Computed values

## α-cristobalite SiO2(101) with 4.9 single silanols per nm², reaction O-Zr(NMe2)3* + OH → O-Zr(NMe2)2(NMeCH2)* + H2O (hydrogen abstraction by a radical; following O-H* + Zr(NMe2)4 → O-Zr(NMe2)3* + HNMe2; the grafted Zr is bonded to one O and one OH of the surface), 1.63 nm² cell
r²SCAN+rVV10 results
remark: the starting surface has a lower form
ZPE correction to the reaction energy, separated reactants → separated products: -0.01 eV